Simulation summary

According to a mean-field microkinetic model on rev-vdW-DF2 (worse than guessing on published processes), thermal ALD of Rh on Rh(111) from Rh(C2H4)2Cp, then NH3, then H2 (doses: 10 Pa for 2 s then 100 Pa for 10 s then 100 Pa for 10 s, with 5 s purges) (remark: this model missed its lab check; the model has no sink for the precursor's carbon, so any that stays limits growth; no growth of Rh, with solid C favoured; that may be false, as this functional puts deposition too far uphill; not yet steady) has a net growth per cycle (GPC) of Rh at 100 °C of 0.024 atoms/nm².
According to a mean-field microkinetic model on optB88-vdW//rev-vdW-DF2 (worse than guessing on published processes), plasma-free, thermal ALD of MnP-type RhSi on its own Si-terminated (011) face (indexed with b < a < c), dosing [RhCl(PF3)2]2 before SiH4 (doses: 10 Pa for 2 s then 100 Pa for 10 s, with 5 s purges) (remark: this model missed its lab check; growth from the precursor alone may be false; some by-products' volatility is assumed; saturation is unsure, as dense layers rebuild the surface; unlimited, CVD-like growth from an endless supply of gas; the amount may depend on the film's assumed reach) has a net growth per cycle (GPC) of Rh at 400 °C of 35 atoms/nm² and a net growth per cycle (GPC) of Si at 400 °C of 47 atoms/nm².